We ran HSE06 on O-deficient site (V_O) with added F close to the a-Al₂O₃/a-SiO₂ interface (z = 0.5 Å into amorphous SiO₂, with z = 0 at interface 1) (remark: one site in one model; this method missed its lab check) and found that its A_iso(27Al) of the atom with the highest spin population, q = 0 is 447.4 MHz.
When an ordered alloy with As on 1 of 16 Cu sites in Cu (Fm3̄m) (neutral Cu₁₅As cell of space group Im-3m, uniaxial tension along [110], other stress components relaxed) is calculated with PBEsol, the true tensile stress at 1% strain is 1.31 GPa, the true tensile stress at 2.5% strain is 2.85 GPa, the true tensile stress at 5% strain is 4.40 GPa, the true tensile stress at 6.2% strain is 4.79 GPa, the true tensile stress at 7.5% strain is 4.89 GPa and the true tensile stress at 8.8% strain is 4.81 GPa.
We ran r²SCAN+rVV10 on the reaction SbH3(g) → SbH2* + H* (dissociative adsorption; SbH2 goes to the In atom and H to the P atom) at the two atoms of one dimer (bare In and bare P) on clean mixed-dimer InP(001)-2×4 (2.77 nm² surface cell) (remark: charges from the smooth valence density) and found that its q_Bader of the atoms that came from the gas, at the transition state is -0.30 e and its Σq_Bader over the gas-derived atoms, products adsorbed is -0.61 e.
When Zn2SnO4 (P4122) with W on 3.12% of the Zn sites (7.7×10²⁰ cm⁻³) (periodic array of neutral dopants, site beside 6 O, at the undoped r2SCAN lattice, site symmetry 2, no spin-orbit coupling) is calculated with TASK on r²SCAN geometries (remark: the same calculation in HSE06 missed its lab check), the increase in the optical gap ΔE_g,opt (undoped host, rigid bands, equal electron density) is 0.881 eV, the optical mass for the same number of electrons added to the frozen bands of the undoped host is 0.416 m_e and the bare plasma energy for the same number of electrons in the rigid bands of the undoped host is 1.60 eV.
When the gas-phase reaction TiCpH3 → TiCpH2 + H is calculated with a collision-limit estimate on ωB97M-V//PBE0-D3(BJ) (remark: not checked against measurements), the upper bound on log10(k∞/s⁻¹) at 200 °C is -8.3, the upper bound on log10(k∞/s⁻¹) at 300 °C is -3.9 and the upper bound on log10(k∞/s⁻¹) at 400 °C is -0.8.
We ran HSE06 on the Ba_{Hf}–V_{O} pair in monoclinic HfO₂ (P2₁/c) (charge -3, spin 1/2, on the O site with 3 Hf at a mean 2.08 Å, about C1 symmetry, nucleus: Hf with 7 O at 2.05 to 2.24 Å, 3.49 Å from the atom with the most spin) and found that its spin-up minus spin-down electron count in the atom's Voronoi cell is 0.006 electrons and its atomic d spin population ρ_d (PAW sphere) is 0.006 electrons.
When Al(CH₃CH(CH₂)CH₃)(Cp)(ads) → Al(Cp)(ads) + CH₃CH(CH₂)CH₃(ads) on Ni₂Al₃(101̄1) (Al termination) is calculated with harmonic transition-state theory on rev-vdW-DF2 (remark: this method missed its lab check on barriers), the log10 of the rate constant of the forward reaction in s⁻¹ at 200 °C is 7.7, the log10 of the rate constant of the forward reaction in s⁻¹ at 300 °C is 8.7, the log10 of the rate constant of the forward reaction in s⁻¹ at 400 °C is 9.4 and the log10(k_rev/s⁻¹) at 300 °C, per site at unit coverages is 4.0.
When the reaction Pd* + Cl* + HBr(g) → PdBr* + HCl(g) at a top Pd atom (originally bonded to 4 Cl) on α-PdCl₂ (110) surface (surface unit cell of 1.55 nm²) is calculated with RPBE//r²SCAN+rVV10 (remark: not checked against measurements), the ligand-uptake reaction energy is -0.24 eV.
When the etch step *GaF + HF(g) → *GaF-F + H (on 1 N) (HF splitting its H-F bond) on GaN(10-10), with one F on each top Ga and one H on each top N (0.99 nm² cell) is calculated with r²SCAN+rVV10 (remark: not checked against measurements; a higher saddle may lie on the way; the saddle covers only a later part of the step; the saddle covers only part of the step), the E_a (reverse) is 0.92 eV.
We ran TASK on r²SCAN geometries on BAs (F-43m) with Sn on 3.12% of the B sites (1.1×10²¹ cm⁻³) (periodic array of neutral dopants, at the undoped r2SCAN lattice, no spin-orbit coupling) (remark: the same calculation in HSE06 missed its lab check) and found that its theoretical doping-induced band gap change between the host-like band edges is -0.131 eV.
We ran r2SCAN on an O atom (bonded to 3 Ga; 2.59 Å from the defect) at an O vacancy with one H 2.2 Å away (charge -1; as H on metal; the missing O was bonded to 3 Ga; the metals nearest to the vacant site are Ga at 1.5 Å, Ga at 1.6 Å, Ga at 2.2 Å, In at 3.2 Å and Ga at 3.4 Å) in amorphous In-Ga oxide (In:Ga = 1:5) (remark: not checked against measurements; a learned potential made the glass; metals trap two of the electrons, and in HSE06 such forms are almost never as stable as charge +1; without the cell's charged background, about 0.2 eV higher per unit of positive charge; with the core hole its sign may differ) and found that its initial-state ΔBE(O 1s) vs. the O mean in the defect-free film is -0.19 eV and its change in the atom's initial-state O 1s binding energy on introducing the defect is -0.03 eV.
We ran CCSD(T)//ωB97X-D3(BJ) on the gas-phase dissociative ionization e⁻ + In(iPr)2 → In(iPr)⁺ + iPr + 2 e⁻ (remark: not checked against measurements) and found that its minimum energy thermochemically required for the reaction at 0 K is 7.48 eV.
When the elementary reaction Ta(CH₃)₃(NH)Cl₂* + H* → Ta(CH₃)₂(NH)Cl₂* + CH₄* on ε-TaN(101̄1) with N termination is calculated with harmonic transition-state theory on RPBE//rev-vdW-DF2 (remark: the path may rise further; a lower path, on which other bonds change too, may exist; only an estimate, as no saddle converged), the base-10 logarithm of the per-site forward rate constant in s⁻¹ at 200 °C and unit coverages is -2.2, the base-10 logarithm of the per-site forward rate constant in s⁻¹ at 300 °C and unit coverages is 0.7, the base-10 logarithm of the per-site forward rate constant in s⁻¹ at 400 °C and unit coverages is 2.7 and the log10(k_rev/s⁻¹) at 300 °C, per site at unit coverages is -10.8.
We ran r²SCAN+rVV10 on Ni/Ta(110) (single adatom, 1.5% biaxial compression) (remark: not checked against measurements) and found that its adatom migration barrier for hopping in the most favourable direction is 0.468 eV.
When an O atom (bonded to 3 Ga; 2.78 Å from the defect) at an O vacancy holding two H (charge +2; as one H on metal and a hydroxyl; the missing O was bonded to 3 Ga; nearest metals Ga at 1.7 Å, Ga at 2.1 Å, Ga at 2.9 Å, Ga at 3.3 Å and Ga at 3.4 Å) in amorphous Ga₂O₃ is calculated with LAK on r²SCAN geometries (remark: such values missed their lab check; a learned potential made the glass), the ¹⁷O C_Q is 5.96 MHz.
When Hf on Si's site near the interface of HfO2 on Si(001) (0.4 Å into the amorphous HfO2 from interface 2, the lower (001) face of Si against HfO2, at a site bonded to 2 O + 2 Si) is calculated with TASK (remark: one site in one model; shallow levels aren't counted; includes a wider rearrangement of the stack), the ground-state charge state in the p-type limit (E_F at the Si VBM) is 1 e and the equilibrium charge state at E_F = E_C in Si is 0.00 e.